Computed values

- NiCu6Al8 in Pm-3m: r2SCAN meta-GGA ΔHf -0.26 eV per atom
- NdNi2Si2 in I4/mmm, no. 139: r2SCAN meta-GGA (remark: 4f moments left out) total magnetic moment per atom 0.00 μ_B/atom
- Ag13Zn2(1-30) surface in P-1, no. 2: r2SCAN meta-GGA work function φ 4.34 eV
- Ga2InN3 in Cmc2_1, no. 36: HSE06 hybrid DFT calculated smallest direct gap 2.19 eV, calculated band-gap energy (incl. SOC) 2.19 eV, density 6.52 g cm⁻³, formation energy with respect to competing phases 38 meV atom⁻¹